With r²SCAN on HSE06 geometries, we obtain for a Be–vacancy defect pair (BeB–VN) in h-boron nitride (at the measured lattice, charge -1, spin 1/2, about C2v symmetry, nucleus: Be with 2 N at 1.58 Å, part of the defect, 2.23 Å from the atom with the most spin) (remark: the sign means little, as η is near 1) a ⁹Be quadrupole coupling constant of 1.73 MHz.